I-terminated Si(100)-(2×1) (one I per dimer atom), etch step (*Si)2(*SiI)SiI + I2(g) → (*Si)(*SiI)SiI2 + *SiI (I2 breaking the Si-Si back bond), 1.18 nm² cell by HSE06-D3(BJ)//r²SCAN+rVV10 (remark: a ligand bridges two atoms, which the equation doesn't show; includes the strain of a crowded layer; its k-points omit Γ, so the gap may be too wide) -> theoretical electronic gap of the thin slab model with surface-bound products, counting surface states 1.50 eV
non-crystalline HfO2 layer over a non-crystalline InGaZnO4 underlayer, O atom (bonded to 2 Ga at 1.86 to 1.89 Å, 1 Hf at 2.26 Å and 1 In at 2.34 Å; 3.3 Å from the defect's centre; 2.0 Å into the amorphous InGaZnO4 from the interface) at interstitial H (charge +1; 0.4 Å into the amorphous HfO2 from the interface) in a stack by PBEsol ΔSCF on HSE06 geometries (remark: atoms' shifts narrowly missed their lab check; one small model of the interface; includes a wider rearrangement of the stack) -> O 1s chemical shift relative to the same atom in the absence of the defect 0.59 eV, contribution of initial-state effects to the oxygen 1s XPS shift compared with the same atom without the defect 0.58 eV, contribution of final-state screening to the oxygen 1s XPS shift compared with the same atom without the defect 0.01 eV
aqueous half-reaction [Ru(OH)3(H2O)3] + H⁺ + e⁻ ⇌ [Ru(OH)2(H2O)4] by ωB97M-V/C-PCM//B3LYP-D4 with no outer waters (remark: the same calculation in ωB97M-V/SMD missed its lab check) -> standard potential E° vs. SHE -0.16 V
H-transfer step from adsorbed BH2 to the W(110) surface, BH2* → BH* + H* by harmonic transition-state theory on r²SCAN+rVV10//rev-vdW-DF2 (remark: the same calculation in rev-vdW-DF2 missed its lab check on barriers) -> log10 of the forward rate constant in s⁻¹ at 200 °C 9.6, log10 of the forward rate constant in s⁻¹ at 300 °C 10.2, log10 of the forward rate constant in s⁻¹ at 400 °C 10.6, log10 of the site-normalized backward rate constant in s⁻¹ at unit coverages, 300 °C 9.2
beta-carborundum, C-site vanadium by DD-RSH-CAM (remark: a further charge may be stable; this method missed its lab check) -> highest stable defect charge state 3 e, lowest stable charge state 0.00 e
splitting of chemisorbed SiI2OH into adsorbed SiIOH and an iodine adatom on Si-terminated WSi2(112) with the tetragonal structure by harmonic transition-state theory on rev-vdW-DF2 (remark: this method missed its lab check on barriers; the saddle has no imaginary mode on a rigid slab) -> log10 of the forward rate constant in s⁻¹ at 200 °C 12.1, log10 of the forward rate constant in s⁻¹ at 300 °C 12.2, log10 of the forward rate constant in s⁻¹ at 400 °C 12.2, log10 of the site-normalized backward rate constant in s⁻¹ at unit coverages, 300 °C 9.5
antipolar orthorhombic (Pbca) HfO2 with Ca on 3.12% of cation sites, compensating vacancies on 1.56% and uncompensated vacancies on 1.56% of O sites, stress-free, one quasi-random Hf31CaO62 cell by DFT (PBEsol) (remark: not checked against measurements) -> min(apc, bpc, cpc) 4.992 angstrom, intermediate pseudo-cubic cell parameter 5.059 angstrom, largest pseudocubic lattice parameter 5.218 angstrom
reaction vtms* → Si(CH3)2(CHCH2)* + CH3* on Al-terminated θ-CuAl2(001), vtms: vinyltrimethylsilane, SiC5H12 by harmonic transition-state theory on optB88-vdW//rev-vdW-DF2 (remark: the same calculation in rev-vdW-DF2 missed its lab check on barriers) -> log10 of the forward rate constant in s⁻¹ at 200 °C -5.1, log10 of the forward rate constant in s⁻¹ at 300 °C -2.0, log10 of the forward rate constant in s⁻¹ at 400 °C 0.2, log10 of the site-normalized backward rate constant in s⁻¹ at unit coverages, 300 °C -1.6, log10 of the reaction probability per gas-surface collision at 300 °C -6.6